DFT results

compound; space group; system; functional; remark; result
wurtzite GaN co-doped with Be (16.7% of cation sites) and Ti (16.7% of cation sites); -; σ = 0, Ga₃₂Be₈Ti₈N₄₈ SQS (one configuration), homogeneous P reversal, wurtzite → h-BN-like → inverted wurtzite; r2SCAN; "the same calculation in r2SCAN+rVV10 missed its lab check; real films switch at far lower fields"; "intrinsic coercive field from the path's steepest slope (forward) 25.5 MV/cm; intrinsic coercive field from the path's steepest slope (backward) 25.1 MV/cm"
bare (100)-oriented MgO surface; -; ordered monolayer of the alcohol C8H18O (R-OH → RO* + H*, R = octyl, H* on a surface anion), packing density 4.55 molecules/nm², 2 per supercell; rev-vdW-DF2; "this kind of calculation missed its lab check; protons moved, so the layer isn't quite the equation's product"; monolayer thickness (from the uncoated surface's top atom to the molecules', not counting H) 10.1 Å
OH-terminated β-Ga₂O₃(010) with 5.8 terminal and 5.8 bridging hydroxyls per nm²; -; "S atom (in SH; bonded to H, and to Ga of the surface; accepting an H bond from O) of the adsorbed product of the step OH* + H2S → SH* + H2O, coverage 0.73 × 10¹⁴ cm⁻²"; r2SCAN ΔSCF on r2SCAN+rVV10 geometries; "not checked against measurements; the product may have lower forms"; "core-level S 2p3/2 binding-energy shift (relative to S bonded to 2 H in gaseous H2S) -2.94 eV; initial-state part of the S 2p3/2 shift (relative to S bonded to 2 H in gaseous H2S) -0.62 eV; final-state (screening) part of the S 2p3/2 shift (relative to S bonded to 2 H in gaseous H2S) -2.32 eV"
w-AlN; -; zinc–lithium defect pair (Zn_Al–Li_Al), charge -1, spin 1, about Cs symmetry, nucleus: N with 2 Al at 1.86 Å, 1 Zn at 1.98 Å and 1 Li at 2.15 Å, 3.49 Å from the atom with the most spin; PBEsol on HSE06 geometries; -; "isotropic ¹⁴N hyperfine coupling a 7.38 MHz; axial ¹⁴N hyperfine coupling b (A∥ = a + 2b) 12.0 MHz; quadrupole coupling eQVzz/h of ¹⁴N 3.66 MHz; net spin on the atom (in its Voronoi cell) 0.600 electrons"
amorphous In-Ga oxide (In:Ga = 2:1); -; "O atom (neighbours Ga at 1.92 Å (which has 3 O), In at 2.19 Å (6 O), In at 2.21 Å (5 O), In at 2.42 Å (6 O); 2.7 Å from the defect) at an O vacancy (charge 0; the missing O was bonded to 2 In and 2 Ga; nearest metals Ga at 1.6 Å, Ga at 1.7 Å, In at 2.6 Å, In at 2.8 Å and Ga at 3.4 Å)"; LAK ΔSCF on r2SCAN geometries; "not checked against measurements; a learned potential made the glass; includes a lasting rearrangement of the glass"; core-level O 1s binding-energy shift (relative to its element's mean in the defect-free film) 0.56 eV
Pt2Al3; P-3m1; free-standing 0.76 nm diameter [2-1-10] nanowire, 12 atoms per repeat, as Al7Pt5, 300 K, current along the wire; r2SCAN; "not checked against measurements; very sensitive to the Fermi level"; "ballistic conductance 2.86 G₀; ballistic conductance per cross-sectional area 0.488 ×10¹⁵ S/m²; ratio to the bulk's ballistic conductance per area 1.01; ratio to the bulk's conductivity (at the same constant relaxation time) 0.591"
(111)-oriented germanium in which every top surface atom carries one H atom; -; etch step (*Ge)SiHCl2 → *GeH + SiCl2(g) (SiCl2 leaving), 1.25 nm² surface cell; HSE06-D3(BJ)//r2SCAN+rVV10 with a ωB97M-V cluster correction; r2SCAN+rVV10 missed its lab check on barriers; "activation barrier 2.23 eV; overall barrier (largest rise from any state to a later one, desorption included) 2.23 eV"
bare monoclinic HfO2(001); -; etch step SOCl2(g) → Cl (on 2 Hf) + SOCl (on 2 Hf and 1 O), with the surface's Hf-O parted (SOCl2 breaking its S-Cl bond), 1.06 nm² cell; r2SCAN+rVV10; the surface is metastable, as it has a lower form; "zero-point correction to the adsorption energy before reaction 0.04 eV; zero-point correction to the reaction energy (from the separated reactants to the product) 0.07 eV"
a 6-layer stack of BN in Ab Bc Ab Bc Ca Ab stacking; -; sites lettered from the bottom, anions in capitals; r2SCAN+rVV10; not checked against measurements; interlayer binding energy (per interface) 21.71 meV/Å²
Al₇BN₈; Cm, #8; strontium-for-boron substitution, chemically ordered alloy; HSE06; not checked against measurements; "highest stable charge 1 e; lowest stable charge -1 e"
WSi₂; -; step running along the [11̄1] direction on the (110) facet, C11b, vicinal (4 3 1̄), L_terrace = 13.7 Å, single-height unreconstructed step, stoichiometric, PBEsol ground-state termination at intermediate chemical potentials, minimum coordination 5 on Si; PBEsol; -; "lowering of the step energy by relaxation (per period) 92 meV; number of missing neighbours per period (within 3.13 Å, beyond the terraces') 4; step period 4.52 Å; step height 2.27 Å"
bixbyite In₂O₃; Ia3̄, #206; vacancy–fluorine defect pair (Va_In–F_O), In site, CN = 6 (O), d_avg = 2.19 Å, M = 1 μB (q = +1), 0 μB (q = 0); HISS + one-dimensional multiphonon theory with HSE06 coupling; "one charge is never the lowest (negative U); the host also self-traps holes; such values missed their lab check badly, and real capture can be far faster"; direct multiphonon capture cross-section at 300 K (hole capture at charge 0) 3e-16 cm²
bilayer of MoSiGeN4 (N-Ge-N-Mo-N-Si-N from the bottom) on WSi2N4 in AbBcBbA AbBcBbA stacking; -; bottom-up stacking notation, uppercase anions, strained into a commensurate 1×1 cell; rev-vdW-DF2; not checked against measurements; "energy relative to AbBcBbA BcCaCcB stacking 59.44 meV per unit cell; interlayer spacing between the facing atomic planes 3.442 Å; electrostatic potential step (vacuum above minus below) 554.8 mV"
amorphous Ga-Zn-O with Ga:Zn = 1:2; -; "O atom (bonded to 1 Ga and 3 Zn; to 1 Ga and 2 Zn without the defect; 3.34 Å from the defect) at interstitial H (charge +1; as a hydroxyl; nearest metals Zn at 2.3 Å, Zn at 2.4 Å, Ga at 2.6 Å, Zn at 2.7 Å and Zn at 3.1 Å)"; r2SCAN; "such values missed their lab check; a learned potential made the glass; includes a lasting rearrangement of the glass"; "quadrupole coupling C_Q of ¹⁷O 4.15 MHz; field-gradient asymmetry η 0.77"
MFM capacitor at V = 0 (film: Pca21 Hf₀.₅Zr₀.₅O₂ (111), both electrodes: Ru (0001)); -; 6 cation planes thick, ordered alloy, hcp Ru strained to fit the film, abrupt single-domain model, polarization counted from cubic fluorite, with Pt in place of the metal of the electrode's first plane at its top interface; LDA on r2SCAN+rVV10 geometries; "not checked against measurements; such voltages were far off in lab checks, mostly with the wrong sign"; built-in voltage (top electron barrier minus bottom, at zero displacement field) 0.26 V
the aqueous oxidation of the Ge-Ge bond of Ge(OH)2-Ge on an edge of a ten-atom cage cut from germanium and capped with H, as on a (100) face (a cluster model of germanium) by H2O2; -; 3 further explicit waters, etchant at 1 mol/L, one-step oxidation; r2SCAN-D4/SMD//B3LYP-D4; "this method missed its lab check; the change with temperature is unreliable; ωB97M-V's barriers for Ge and SiGe are far above those from measured etch rates"; log10 of the Eyring rate per bond in s⁻¹ (80 °C, 1 mol/L of etchant) -1.6